{"compound": "a-Al₂O₃ slab with 7.2 surface OH per nm²", "system": "reaction [C2H3O2]* + MoOCl4 → Cl* + [C2H3O2]MoOCl3* at a full inhibitor layer of acetic acid (bound by AcOH + OH* → C2H3O2* + H2O; 5.4 per nm²), 1.11 nm² supercell, gas pressure 10 Pa", "method": "transition-state theory on HSE06-D3(BJ)//r2SCAN+rVV10", "remark": "not checked against measurements; an unconfirmed saddle; one patch of a glass that a learned potential made; other bonds change too; the product can fall back, so it assumes a further step that takes 1 s; the reference layer relaxed to a lower form; the slab has a lower form; with estimated vibrations", "log10 of the net rate per site in s⁻¹, ignoring competing reactions (250 °C)": -18.3, "log10 of the net rate per site in s⁻¹, ignoring competing reactions (400 °C)": -17.3, "log10 of the net rate per site in s⁻¹, ignoring competing reactions (550 °C)": -16.6}